{"compound": "Ge3HfLa2Rh4", "space_group": "P-4m2, tetragonal", "system": "neutral Hf-on-Rh antisite (site 2 of 3), supercell size: 30 atoms, reference: pure elements", "method": "DFT (PBEsol)", "defect formation energy [eV]": 1.52}
{"compound": "Cu3Au-type Cu3Pt", "system": "Na at the Pt position, with 25% sodium", "method": "DFT (r2SCAN)", "density of states within about 0.4 eV of the Fermi level [states/eV per atom]": 0.324}
{"compound": "S4SnZr", "space_group": "Imma, orthorhombic", "method": "DFT (PBEsol)", "hole mass (harmonic mean over directions) [m_e]": 0.633}
{"compound": "Al4As2InSb3", "space_group": "Cm, monoclinic", "system": "(010) surface plane, 4.3 Å thin film", "method": "DFT (LDA)", "electron affinity [eV]": 3.81}
{"compound": "AgPd2Se4", "space_group": "I41/amd, tetragonal", "system": "In at the Ag position, 1/4 substitution", "method": "HISS", "density of states within about 0.4 eV of the Fermi level [states/eV per atom]": 0.440}
{"compound": "CoPS", "space_group": "Pmn21", "system": "(100) surface, 13.4 Å film", "method": "HISS", "calculated band gap [eV]": 0.85, "lab value": "bulk CoPS (pyrite-type derivative, tetragonal): band gap 0.4 eV (298 K)"}
{"compound": "HNa3O8S2", "space_group": "P21/c, monoclinic", "system": "P at the O position (site 2 of 8), 1/32 substitution", "method": "hybrid DFT (HSE06)", "calculated widest gap near the Fermi level [eV]": 2.734, "calculated gap between filled and empty levels [eV]": 2.734, "net spin moment of the cell [μB]": 1}
{"compound": "MgRb2Se4Zn2", "space_group": "C2/m, monoclinic", "method": "hybrid DFT (HSE06)", "shortest distance between two atoms [Å]": 2.412}
{"compound": "S3Sr", "space_group": "Aea2, orthorhombic", "system": "(100) surface plane, 16.9 Å thin film", "method": "DFT (r2SCAN)", "surface energy [J/m2]": 0.33}
{"compound": "GdIr2Ti2", "space_group": "Fmmm, orthorhombic", "method": "DFT (r2SCAN)", "longitudinal speed of sound in a polycrystal [km/s]": 4.273, "transverse speed of sound in a polycrystal [km/s]": 1.791, "elastic Debye temperature [K]": 224.7}
{"compound": "Ga3NP2", "space_group": "I-4m2", "system": "(100) surface, 3.6 Å film", "method": "PBEsol+D3(BJ)", "calculated band gap [eV]": 0.96}
{"compound": "F6HgRh", "space_group": "R-3, rhombohedral", "system": "neutral Hg vacancy, 32-site supercell", "method": "DFT (PBEsol)", "density of states within about 0.4 eV of the Fermi level [states/eV per atom]": 0.494, "spin polarisation near the Fermi level [%]": -76.63, "net spin moment of the cell [μB]": 6, "largest spin moment on one atom [μB]": 0.851}